DFT results

NaTl-type LiCd (Fd-3m), (111) surface by r2SCAN meta-GGA -> surface energy σ 0.67 J/m²